Calculated properties

Task: estimate the vdW-DF3-opt1 result for the (001) surface of CsBF4 (space group Pnma) (11.5 Å film).
Answer: ionization energy 8.57 eV